DFT results

At the LAK ΔSCF on r2SCAN geometries level, an O atom (neighbours Zn at 1.89 Å (which has 3 O), Zn at 1.89 Å (4 O), In at 2.00 Å (5 O); 2.52 Å from the defect) at an O vacancy holding one H (charge -1; as H on metal; the missing O was bonded to 2 In and 2 Zn; nearest metals Zn at 1.7 Å, In at 1.8 Å, Zn at 2.0 Å, In at 2.4 Å and In at 3.5 Å) in a-InGaZnO (In:Ga:Zn = 2:1:3) (remark: not checked against measurements; a learned potential made the glass; it may ionize in a larger cell; metals trap two of the electrons, and in HSE06 such forms are almost never as stable as charge +1; without the cell's charged background, about 0.2 eV higher per unit of positive charge) shows an EB(O 1s) − ⟨EB(O 1s, defect-free film)⟩ of -0.56 eV.
According to r2SCAN meta-GGA, a complex of Ga replacing Zr and Al replacing Zr (Ga_Zr–Al_Zr) in monoclinic O2Zr (charge -2, atom: Ga with 5 O at 1.92 to 2.06 Å, part of the defect) has a net Bader charge on Ga in the ground state of 1.96 e.
At the RPBE//rev-vdW-DF2 level, the reaction Ni(Me-amd)2* → Ni(Me-amd)* + Me-amd* on Al/Ni-terminated NiAl(110) precovered with 12.2 Al per nm² (1.64 nm² cell, Me-amd: N,N'-dimethylacetamidinate) (remark: the barrier may be far too high, as the top wasn't joined to the reactant; no saddle, as the path falls straight to the products; further bonds break past the saddle) shows an energy of the highest point on the proposed path relative to the gas-phase reactant of -1.58 eV.
According to optB88-vdW//rev-vdW-DF2, Al(Me-amd)(CH3)2/RuAl(100) (Al-terminated) (Me-amd: N,N'-dimethylacetamidinate) (remark: the same calculation in rev-vdW-DF2 missed its lab check on binding energies) has a Gibbs free energy change on adsorption (harmonic) at 200 °C and 10 Pa of -0.16 eV and a Gibbs free energy change on adsorption (harmonic) at 300 °C and 10 Pa of 0.22 eV.